{"compound": "amorphous indium gallium zinc oxide with an atomic ratio of In:Ga:Zn = 2:1:2", "system": "O atom (bonded to 1 In, 1 Ga and 2 Zn; 3.36 Å from the defect) at an O vacancy holding one H (charge +1; as H on metal; the missing O was bonded to 2 In and 1 Zn; nearest metals In at 2.1 Å, Zn at 2.5 Å, Zn at 2.6 Å, In at 2.7 Å and Zn at 3.2 Å)", "method": "r2SCAN", "remark": "such values missed their lab check; a learned potential made the glass", "¹⁷O quadrupolar coupling constant C_Q [MHz]": 1.93, "η (EFG)": 0.26}
{"compound": "amorphous Ga-Zn mixed oxide with a molar Ga-to-Zn ratio of 5:1", "system": "O atom (bonded to 3 Ga; 2.96 Å from the defect) at an O vacancy (charge +2; the missing O was bonded to 3 Ga; nearest metals Ga at 1.9 Å, Ga at 2.6 Å, Ga at 2.8 Å, Ga at 3.0 Å and Ga at 3.0 Å)", "method": "HSE06 on r2SCAN geometries", "remark": "such values missed their lab check; a learned potential made the glass; includes a lasting rearrangement of the glass", "¹⁷O quadrupolar coupling constant C_Q [MHz]": 4.55}
{"compound": "amorphous In-Zn mixed oxide with a molar In-to-Zn ratio of 1:2", "system": "O atom (bonded to 2 In and 2 Zn; 2.87 Å from the defect) at an O vacancy (charge +2; the missing O was bonded to 2 In and 2 Zn; nearest metals Zn at 2.2 Å, In at 2.5 Å, In at 2.6 Å, Zn at 2.7 Å and Zn at 3.1 Å)", "method": "HSE06 on r2SCAN geometries", "remark": "such values missed their lab check; a learned potential made the glass", "¹⁷O quadrupolar coupling constant C_Q [MHz]": 5.60}
{"compound": "amorphous Ga-Zn oxide (Ga:Zn = 1:1)", "system": "O atom (bonded to 1 Ga and 2 Zn; 3.65 Å from the defect) at interstitial H (charge +1; as a hydroxyl; nearest metals Zn at 2.3 Å, Zn at 2.3 Å, Ga at 2.4 Å, Zn at 2.5 Å and Ga at 3.0 Å)", "method": "HSE06 on r2SCAN geometries", "remark": "such values missed their lab check; a learned potential made the glass", "¹⁷O quadrupolar coupling constant C_Q [MHz]": 6.31}